DFT results

1. MnCo5Ga6 (space group Immm): r2SCAN plasma frequency ω_p 2.82 eV, root mean square (RMS) electron velocity on the Fermi surface 3.53 ×10⁵ m/s, interconnect figure of merit ρλ 24.2 ×10⁻¹⁶ Ω m², lowest free-carrier plasma energy 1.50 eV, largest intraband plasma frequency 3.99 eV, product of resistivity and electron mean free path along the most favourable axis 12.9 ×10⁻¹⁶ Ω m²
2. NbFe2Ni9 (space group P4/mmm): r2SCAN plasma frequency ω_p 2.60 eV, root mean square (RMS) electron velocity on the Fermi surface 2.44 ×10⁵ m/s, interconnect figure of merit ρλ 23.3 ×10⁻¹⁶ Ω m², lowest free-carrier plasma energy 1.37 eV, largest intraband plasma frequency 3.03 eV, product of resistivity and electron mean free path along the most favourable axis 16.3 ×10⁻¹⁶ Ω m²
3. Zr8ON2 (space group C2/m): r2SCAN plasma frequency ω_p 2.47 eV, root mean square (RMS) electron velocity on the Fermi surface 2.61 ×10⁵ m/s, interconnect figure of merit ρλ 23.3 ×10⁻¹⁶ Ω m², lowest free-carrier plasma energy 2.31 eV, largest intraband plasma frequency 2.64 eV, product of resistivity and electron mean free path along the most favourable axis 21.1 ×10⁻¹⁶ Ω m²
4. Sc4MgRh2 (space group R-3m): r2SCAN plasma frequency ω_p 3.19 eV, root mean square (RMS) electron velocity on the Fermi surface 3.19 ×10⁵ m/s, interconnect figure of merit ρλ 17.0 ×10⁻¹⁶ Ω m², lowest free-carrier plasma energy 2.79 eV, largest intraband plasma frequency 3.37 eV, product of resistivity and electron mean free path along the most favourable axis 15.7 ×10⁻¹⁶ Ω m²
5. LaTiIr2Al (space group I-4m2): r2SCAN plasma frequency ω_p 3.48 eV, root mean square (RMS) electron velocity on the Fermi surface 3.58 ×10⁵ m/s, interconnect figure of merit ρλ 15.4 ×10⁻¹⁶ Ω m², lowest free-carrier plasma energy 2.75 eV, largest intraband plasma frequency 3.79 eV, product of resistivity and electron mean free path along the most favourable axis 13.0 ×10⁻¹⁶ Ω m²
6. BaCa3Rh (space group Pmma): r2SCAN plasma frequency ω_p 2.08 eV, root mean square (RMS) electron velocity on the Fermi surface 3.52 ×10⁵ m/s, interconnect figure of merit ρλ 43.4 ×10⁻¹⁶ Ω m², lowest free-carrier plasma energy 1.61 eV, largest intraband plasma frequency 2.70 eV, product of resistivity and electron mean free path along the most favourable axis 27.1 ×10⁻¹⁶ Ω m²
7. MgAl (space group P4/mmm): r2SCAN plasma frequency ω_p 9.49 eV, root mean square (RMS) electron velocity on the Fermi surface 13.2 ×10⁵ m/s, interconnect figure of merit ρλ 7.45 ×10⁻¹⁶ Ω m², lowest free-carrier plasma energy 8.88 eV, largest intraband plasma frequency 9.78 eV, product of resistivity and electron mean free path along the most favourable axis 7.09 ×10⁻¹⁶ Ω m²
8. Sr3Pd2Cu3 (space group Cmcm): r2SCAN plasma frequency ω_p 3.19 eV, root mean square (RMS) electron velocity on the Fermi surface 5.33 ×10⁵ m/s, interconnect figure of merit ρλ 27.6 ×10⁻¹⁶ Ω m², lowest free-carrier plasma energy 2.84 eV, largest intraband plasma frequency 3.62 eV, product of resistivity and electron mean free path along the most favourable axis 24.2 ×10⁻¹⁶ Ω m²
9. Cu2TeS (space group P-4m2): r2SCAN plasma frequency ω_p 4.75 eV, root mean square (RMS) electron velocity on the Fermi surface 5.69 ×10⁵ m/s, interconnect figure of merit ρλ 13.3 ×10⁻¹⁶ Ω m², lowest free-carrier plasma energy 3.52 eV, largest intraband plasma frequency 5.26 eV, product of resistivity and electron mean free path along the most favourable axis 10.8 ×10⁻¹⁶ Ω m²
10. ScAuGa (space group P-6m2): r2SCAN plasma frequency ω_p 3.84 eV, root mean square (RMS) electron velocity on the Fermi surface 5.93 ×10⁵ m/s, interconnect figure of merit ρλ 20.9 ×10⁻¹⁶ Ω m², lowest free-carrier plasma energy 3.56 eV, largest intraband plasma frequency 4.35 eV, product of resistivity and electron mean free path along the most favourable axis 15.7 ×10⁻¹⁶ Ω m²
11. Sc5ON4 (space group Immm): r2SCAN plasma frequency ω_p 4.13 eV, root mean square (RMS) electron velocity on the Fermi surface 7.20 ×10⁵ m/s, interconnect figure of merit ρλ 21.2 ×10⁻¹⁶ Ω m², lowest free-carrier plasma energy 3.61 eV, largest intraband plasma frequency 4.54 eV, product of resistivity and electron mean free path along the most favourable axis 17.7 ×10⁻¹⁶ Ω m²
12. Mn2Pd5Pt2 (space group P-1): r2SCAN plasma frequency ω_p 3.43 eV, root mean square (RMS) electron velocity on the Fermi surface 2.85 ×10⁵ m/s, interconnect figure of merit ρλ 14.2 ×10⁻¹⁶ Ω m², lowest free-carrier plasma energy 2.98 eV, largest intraband plasma frequency 3.89 eV, product of resistivity and electron mean free path along the most favourable axis 11.8 ×10⁻¹⁶ Ω m²
13. BaCa2LaRu (space group P4/mmm): r2SCAN plasma frequency ω_p 2.50 eV, root mean square (RMS) electron velocity on the Fermi surface 3.71 ×10⁵ m/s, interconnect figure of merit ρλ 30.7 ×10⁻¹⁶ Ω m², lowest free-carrier plasma energy 2.17 eV, largest intraband plasma frequency 3.06 eV, product of resistivity and electron mean free path along the most favourable axis 22.4 ×10⁻¹⁶ Ω m²
14. Ba2Pd6PtSi (space group C2/m): r2SCAN plasma frequency ω_p 2.40 eV, root mean square (RMS) electron velocity on the Fermi surface 4.25 ×10⁵ m/s, interconnect figure of merit ρλ 39.1 ×10⁻¹⁶ Ω m², lowest free-carrier plasma energy 2.05 eV, largest intraband plasma frequency 2.63 eV, product of resistivity and electron mean free path along the most favourable axis 32.7 ×10⁻¹⁶ Ω m²
15. BaPuN2 (space group P63/mmc): r2SCAN plasma frequency ω_p 0.31 eV, root mean square (RMS) electron velocity on the Fermi surface 1.85 ×10⁵ m/s, lowest free-carrier plasma energy 0.19 eV, largest intraband plasma frequency 0.46 eV, product of resistivity and electron mean free path along the most favourable axis 505 ×10⁻¹⁶ Ω m², spin polarization of the current 100 %
16. NiIr3 (space group C2/m): r2SCAN plasma frequency ω_p 6.24 eV, root mean square (RMS) electron velocity on the Fermi surface 4.67 ×10⁵ m/s, interconnect figure of merit ρλ 6.65 ×10⁻¹⁶ Ω m², lowest free-carrier plasma energy 4.06 eV, largest intraband plasma frequency 7.38 eV, product of resistivity and electron mean free path along the most favourable axis 4.98 ×10⁻¹⁶ Ω m²
17. Ba6Rh2Au (space group C2/m): r2SCAN plasma frequency ω_p 1.89 eV, root mean square (RMS) electron velocity on the Fermi surface 2.82 ×10⁵ m/s, interconnect figure of merit ρλ 41.7 ×10⁻¹⁶ Ω m², lowest free-carrier plasma energy 1.68 eV, largest intraband plasma frequency 2.10 eV, product of resistivity and electron mean free path along the most favourable axis 33.6 ×10⁻¹⁶ Ω m²
18. Ca3Pd2Au9 (space group Immm): r2SCAN plasma frequency ω_p 4.13 eV, root mean square (RMS) electron velocity on the Fermi surface 6.28 ×10⁵ m/s, interconnect figure of merit ρλ 19.7 ×10⁻¹⁶ Ω m², lowest free-carrier plasma energy 3.71 eV, largest intraband plasma frequency 4.42 eV, product of resistivity and electron mean free path along the most favourable axis 16.4 ×10⁻¹⁶ Ω m²
19. Nb6VSn (space group Pm-3): r2SCAN plasma frequency ω_p 2.64 eV, root mean square (RMS) electron velocity on the Fermi surface 2.74 ×10⁵ m/s, interconnect figure of merit ρλ 21.6 ×10⁻¹⁶ Ω m², spin polarization of the current 6 %
20. NbW3S8 (space group Pmm2): r2SCAN+rVV10 plasma frequency ω_p 1.68 eV, root mean square (RMS) electron velocity on the Fermi surface 3.14 ×10⁵ m/s, interconnect figure of merit ρλ 55.0 ×10⁻¹⁶ Ω m², lowest free-carrier plasma energy 0.94 eV, largest intraband plasma frequency 2.23 eV, product of resistivity and electron mean free path along the most favourable axis 30.5 ×10⁻¹⁶ Ω m²
21. TiTaNb6 (space group Amm2): r2SCAN plasma frequency ω_p 5.90 eV, root mean square (RMS) electron velocity on the Fermi surface 4.17 ×10⁵ m/s, interconnect figure of merit ρλ 6.50 ×10⁻¹⁶ Ω m², lowest free-carrier plasma energy 5.32 eV, largest intraband plasma frequency 6.72 eV, product of resistivity and electron mean free path along the most favourable axis 5.00 ×10⁻¹⁶ Ω m²
22. LaNi4Rh (space group Cmmm): r2SCAN plasma frequency ω_p 3.71 eV, root mean square (RMS) electron velocity on the Fermi surface 3.18 ×10⁵ m/s, interconnect figure of merit ρλ 13.0 ×10⁻¹⁶ Ω m², lowest free-carrier plasma energy 3.53 eV, largest intraband plasma frequency 3.96 eV, product of resistivity and electron mean free path along the most favourable axis 11.6 ×10⁻¹⁶ Ω m²
23. Ca2Rh2ZnAl (space group Ibam): r2SCAN plasma frequency ω_p 4.37 eV, root mean square (RMS) electron velocity on the Fermi surface 6.00 ×10⁵ m/s, interconnect figure of merit ρλ 16.9 ×10⁻¹⁶ Ω m², lowest free-carrier plasma energy 2.98 eV, largest intraband plasma frequency 4.93 eV, product of resistivity and electron mean free path along the most favourable axis 13.7 ×10⁻¹⁶ Ω m²
24. CaLa5Sb6 (space group C2/m): r2SCAN+rVV10 plasma frequency ω_p 2.33 eV, root mean square (RMS) electron velocity on the Fermi surface 4.21 ×10⁵ m/s, interconnect figure of merit ρλ 42.1 ×10⁻¹⁶ Ω m², lowest free-carrier plasma energy 2.31 eV, largest intraband plasma frequency 2.35 eV, product of resistivity and electron mean free path along the most favourable axis 41.2 ×10⁻¹⁶ Ω m²